Simulation summary

compound; space group; theory; result
cubic NiPtCuGa; F-43m; r2SCAN; "unscreened plasma energy of free electrons 6.34 eV; lowest plasmon 14.54 eV; plasmonic quality −ε1/ε2 at 633 nm 0.12; sunlight absorbed by an opaque piece 37 %; daylight through a 10 nm film 27 %; mean interband ε2 from 800 to 2500 nm 20"
rhombohedral Ba2IrGa2; R-3m; r2SCAN+rVV10; "elastic constant (C11) 84.8 GPa; elastic constant (C12) 49.5 GPa; elastic constant (C13) 3.3 GPa; elastic constant (C33) 31.9 GPa; elastic constant (C44) 0.2 GPa; elastic constant (C14) -0.8 GPa"
monoclinic Mn21Ga2C6; C2; r2SCAN; "electrons per atom (filled shells, Mn 3d) 5.7; band centre from the Fermi level (filled shells, Mn 3d) -2.83 eV; electrons per atom (filled shells, Ga 4s) 1.3; band centre from the Fermi level (filled shells, Ga 4s) -7.61 eV; electrons per atom (filled shells, Ga 4p) 2.9; band centre from the Fermi level (filled shells, Ga 4p) -3.60 eV"
rhombohedral Sc8CS3; R-3m; r2SCAN; "absorption of a small sphere in water (400 to 700 nm) 23 μm²/μm³; absorption of a small sphere in water (700 to 1350 nm) 8.5 μm²/μm³"